Formula	Symmetry	Case	Theory	Result	experiment
paraelectric lithium metaniobate	-	biaxially strained by +1% in the (11-20) plane	PBE0@PBE	calculated energy band gap 5.06 eV	unstrained LiNbO3 (R3c): optical gap = 3.7 eV (298 K)
Se	P3121	+3% shear strain between [11-20] and [1-100]	PBE+D3(BJ)	strain energy per atom 0.913 meV per atom; stress in shear 0.391 GPa	-
Zn2PCl	P3m1	-	PBEsol+D3(BJ)	volume per atom 20.6 Å³/atom	-
MgCd3Zn2O6	P3m1	-	HSEsol	calculated energy band gap 0.81 eV	-